Calculated properties

With r2SCAN+rVV10, we obtain for an O atom (bonded to C, and to In of the surface; accepting an H bond from O) of intact adsorbed acetylacetone (enol) on clean InP(110) (coverage 0.68 per nm²) a d(O–C) of 1.27 Å, an O(adsorbate)-In(surface) bond distance of 2.31 Å, a H···A distance as acceptor A in O–H···A of 1.52 Å and a height relative to the topmost heavy atom of the surface before adsorption of 1.2 Å. Calculations on O on the N site adjacent to N on the O site in sinoite (Si2N2O) (charge 0, C1 symmetry, local vibrational mode: the 2nd highest of 2, in a phonon gap) with HSE06 at r2SCAN's lattice (remark: its lab check passed, but had no case like this; may lie within the host's longitudinal optical band) yield a vibrational frequency in the harmonic approximation of 808 1/cm. Calculations on an oxygen divacancy in A-type La2O3 (charge +1, spin 1/2, on the O site with 6 La at a mean 2.73 Å and the O site with 4 La at a mean 2.39 Å, about Cs symmetry, nucleus: La with 6 O at 2.35 to 2.71 Å, with the most spin) with r2SCAN on HSE06 geometries (remark: hardly checked against measurements for such a metal; the orbital term is left out, and may be large; the isotropic part lacks core polarization) yield a ¹³⁹La isotropic hyperfine coupling constant of 235 MHz and an anisotropic ¹³⁹La hyperfine coupling constant b (A∥ = a + 2b) of 23.1 MHz. Calculations on a Ga atom (neighbours O at 1.85, 1.86, 1.91 and 1.96 Å; nearest metal Ga at 2.78 Å; 1.59 Å from the defect) at an O vacancy (charge +1; the missing O was bonded to 2 Ga and 1 Zn; nearest metals Ga at 1.6 Å, Ga at 1.7 Å, Zn at 2.2 Å, Ga at 2.9 Å and Ga at 3.2 Å) in amorphous Ga-Zn-O with Ga:Zn = 5:1 with DFT-r2SCAN (remark: not checked against measurements; a learned potential made the glass; this method's Ga and In couplings were 30 to 70% too small in two measured radicals; the isotropic part lacks core polarization; this form is never the stable one in HSE06) yield a ⁶⁹Ga isotropic hyperfine coupling constant of 860 MHz, a principal value of A(⁶⁹Ga) with the smallest magnitude of 825 MHz, a principal value of A(⁶⁹Ga) with the second-largest magnitude of 828 MHz and a ⁶⁹Ga hyperfine coupling Azz (largest-magnitude principal value) of 926 MHz.